{"formula": "InNi2Sc2", "sg": "P4/mbm, No. 127", "xc": "r2SCAN", "resistivity at 300 K [μΩ cm]": 30.0}
{"formula": "Si5Y3", "sg": "Fdd2, No. 43", "xc": "r2SCAN", "resistivity at 300 K [μΩ cm]": 77.0}